Calculated properties

An O atom (neighbours Zn at 1.92 Å (which has 4 O), Zn at 2.08 Å (4 O), In at 2.16 Å (5 O), In at 2.28 Å (5 O); 3.24 Å from the defect) at an O vacancy (charge +2; the missing O was bonded to 1 In, 1 Ga and 1 Zn; nearest metals In at 2.6 Å, Zn at 2.7 Å, Zn at 2.8 Å, Ga at 2.9 Å and In at 3.1 Å) in amorphous InGaZnO4 (cooled at 270 K/ps) was studied in HSE06 ΔSCF on r²SCAN geometries (remark: not checked against measurements; a learned potential made the glass; includes a lasting rearrangement of the glass; without the cell's charged background, about 0.2 eV higher per unit of positive charge), where its XPS chemical shift ΔEb of the O 1s level relative to its mean in the defect-free film equals 0.21 eV.